DFT results

ZrRhPdAl(100) surface in No. 119, 8.3 Å thick by r2SCAN → density of states within about 0.2 eV of the Fermi energy 0.588 states/eV per atom
CoPtCu(110) surface in No. 107, 11.3 Å thick by PBEsol → density of states within about 0.2 eV of the Fermi energy 0.987 states/eV per atom, electron spin polarization in an energy window around EF -63.25 %, highest spin moment of any atom 1.951 Bohr magnetons
VWSi4(110) surface in No. 123, 9.0 Å thick by PBEsol → density of states within about 0.2 eV of the Fermi energy 0.753 states/eV per atom
WTaAs3 in No. 12 by HSE12s → density of states within about 0.2 eV of the Fermi energy 0.302 states/eV per atom
Mg2LaPd2(100) surface in No. 139, 8.2 Å thick by r2SCAN+SOC → density of states within about 0.2 eV of the Fermi energy 0.447 states/eV per atom
fluorite-type purple gold(311) surface, 12.7 Å thick by PBEsol → density of states within about 0.2 eV of the Fermi energy 0.445 states/eV per atom
WRu2Si, (110) thin film, roughly 8 angstroms thick, using the ordered phase's crystallographic axes, outermost ruthenium atoms replaced by nickel by HSE06 (remark: doubtful) → density of states within about 0.2 eV of the Fermi energy 0.397 states/eV per atom
NbVMo3(010) surface in No. 63, 15.6 Å thick by PBEsol → density of states within about 0.2 eV of the Fermi energy 0.796 states/eV per atom